Simulation summary

Compound, System, Method, Remark, Result
"Cl at an interstitial site in low-density amorphous InGaZnO4, ρ = 4.75 g cm⁻³", "at a site where it rests at charge -1 as a chloride ion, with Cl bonded to In at 2.60 Å, Ga at 2.67 Å, Fermi level at the conduction band minimum, against ½Cl2", HSE06 (relaxed in HSE06), a learned potential made the glass; not checked against measurements; one site in one model; includes a lasting rearrangement of the glass, formation energy (charge -1) -1.44 eV
RuO(CH2CHCH2) on Ru(0001), -, RPBE//rev-vdW-DF2, the same calculation in rev-vdW-DF2 missed its lab check, "formation energy (against Ru(s), CH4(g), H2O(g) and H2(g)) 4.20 eV"
Ir(CH2CHCH2)(CO)2 on Ir(111), -, r2SCAN+rVV10//rev-vdW-DF2, the same calculation in rev-vdW-DF2 missed its lab check, "formation energy (against Ir(s), CH4(g), H2O(g) and H2(g)) 4.87 eV"
O-precovered Rh(111) (6.0 O per nm²) with adsorbed CCHCHC, 1.01 nm² cell, optB88-vdW//rev-vdW-DF2, the same calculation in rev-vdW-DF2 missed its lab check on clean surfaces, formation energy (against CH4(g) and H2(g)) 5.04 eV; change in adsorption energy from the clean surface (positive if weaker) 0.90 eV
MoH2 adsorbed on Mo(321), -, RPBE//rev-vdW-DF2, the same calculation in rev-vdW-DF2 missed its lab check, formation energy (against Mo(s) and H2(g)) -0.60 eV